Calculated properties

| Crystal | Case | Theory | Remark | E(+1/0) − E<sub>V</sub>, with E<sub>V</sub> of amorphous Al<sub>2</sub>O<sub>3</sub> [eV] |
|---|---|---|---|---|
| an O vacancy with added H near the interface of amorphous Al2O3 on amorphous SiO2 | 2.1 Å into the amorphous Al2O3 from interface 1 | DFT-r2SCAN | one site in one model; a metastable level in HSE06; the glass itself may hold the carrier; the same calculation in HSE06 missed its lab check | 4.06 |